DFT results

formula; space group; method; remark; total energy with respect to the R3̄m-ordered phase [meV atom⁻¹]
FeCoSi₄; #123; revPBE; doubtful: it includes the strain energy of another functional's geometry; 3.935
CoNiSi₄; #123; PBEsol; doubtful: it includes the strain energy of another functional's geometry; -3.361
TiNbC₂; #123; MS2; doubtful: it includes the strain energy of another functional's geometry; 5.090
ScInN2; Imma; PBE0+D3(BJ); doubtful: it includes the strain energy of another functional's geometry; 14.79